## trigonal YScInN3 (P3m1), sheared by +4.5% between the [11-20] and [1-100] axes
GW (G0W0 from PBE) results
computed band gap: 1.82 eV

## tetragonal SrAl2HfO6 (I-42m)
LDA results
mean electron effective mass: 1.11 m_e

## B2 MnPd, uniaxial [001] strain of +1%
LDA (VWN) results
largest spin moment on one atom: 3.674 μB
experiment: unstrained MnPd (P4/mmm): ordered moment 4.4 μB (for Mn, neutron diffraction)

## monoclinic Hf2ZrTiS8 (P2/m), uniaxial [010] strain of +4.5%
PBE+D3(BJ) results
energy relative to the unstrained cell: 16.40 meV/atom
uniaxial stress, positive in tension: 5.419 GPa

## cubic Cs2YAuCl6 (Fm-3m), using the Rb2YAuCl6 cell parameters
GGA-PBE results
mean distance to the nearest neighbour: 2.877 Å
mean distance from the Cs site to its 12 nearest neighbours: 3.803 Å

## HfSnO4 (P4/mmm), at 8 GPa
GW (G0W0 from LDA) results
computed smallest direct gap: 2.500 eV

## trigonal WSSe (P3m1)
PBE+D3(BJ) results
volume: 18.6 Å³/atom

## monoclinic InGa3Al2As6 (Cm)
r²SCAN results
mean electron effective mass: 0.09 m_e